crystal; symmetry; system; method; remark; result
Zr2MoWGe4Si4; Pmc2_1; 2 + 2 superlattice; r²SCAN+SOC; -; calculated E_gap 0.0 eV
Zr2TaTiSi4; Pm; 1 + 1 superlattice; GGA-PBEsol; -; E_f -0.8 eV/atom
Mo4SeTe7; Pm; -; GLLB-SC; -; reciprocal of the direction-averaged inverse hole effective mass 2.190 m₀
Bi2Te3; -; two-dimensional crystal, two layers, parallel, Te over Bi; HSE06@PBE; -; calculated E_gap 1.0 eV
Sr2ZrTiO6; P4/mmm; 1 + 1 superlattice; r²SCAN; doubtful; reciprocal of the direction-averaged inverse hole effective mass 1.297 m₀
TmFe2Ge2; I4/mmm; -; GGA-PBEsol; -; net spin moment 0.7 μB/atom
antiperovskite Li3OBr; Pm-3m; -; HSE06@PBE; -; calculated E_gap 6.0 eV
PdAs2; C2/c; -; GLLB-SC; doubtful: the k-points may have missed a band edge, or a crossing of bands; conduction-band effective mass 0.17 m₀